First-principles data

Formula & Space group & Theory & Remark & Result \\
\hline
Be3Mn4Si3O12Se & P-43n & HISS & not the ground state & largest local magnetic moment (spin contribution) 4.358 μ_B \\
TlCrOsO6 & P312 & PET-OMat-S (machine-learned potential) & - & V/N 15 Å^3/atom \\